CoPdGe2 (P2_1)
functional: GGA-PBEsol
shortest distance from Pd to its first shell of neighbours: 2.477 Å
longest distance from Pd to its first shell of neighbours: 3.010 Å